vacant O site near the boundary between non-crystalline HfO$_2$ and non-crystalline In$_3$GaZn$_2$O$_8$, a-In$_3$GaZn$_2$O$_8$ side, 6.6 Å from interface 2, local coordination 1 Ga + 1 In + 1 Zn
functional: HSE
remark: one site in one model; the glass itself may hold the carrier; the defect moves or rebonds away from this site; a nearby site is lower; a lower state of another sort isn't counted; not converged with the cell's size; a lower structure may be missing; this method missed its lab check
trap energy E$_T$ − E$_V$ for the +2/0 transition, with respect to the a-In$_3$GaZn$_2$O$_8$ valence band: 1.61 eV
separation between the amorphous In$_3$GaZn$_2$O$_8$ conduction-band edge and the +2/0 trap level, E$_C$ − E$_t$: 0.66 eV
trap energy E$_T$ − E$_V$ for the +2/0 transition, with respect to the a-HfO$_2$ valence band: 1.83 eV
separation between the amorphous HfO$_2$ conduction-band edge and the +2/0 trap level, E$_C$ − E$_t$: 3.72 eV

oxygen-vacancy–sulfur complex near the interface of an amorphous Al$_2$O$_3$ film on amorphous In$_3$GaZn$_2$O$_8$, at a depth of 0.4 Å in amorphous Al$_2$O$_3$ from interface 1
functional: r²SCAN
remark: one site in one model; the passivant doesn't stay bonded at the defect; its depth differs with its charge; the same calculation in HSE06 missed its lab check
trap energy E$_T$ − E$_V$ for the +4/+2 transition, with respect to the a-In$_3$GaZn$_2$O$_8$ valence band: 0.47 eV